Calculated properties

crystal & space group & theory & G [GPa] & modulus of elasticity [GPa] \\
\hline
Al4 Fe1 Os1 & No. 141 & r²SCAN & 135 & 326 \\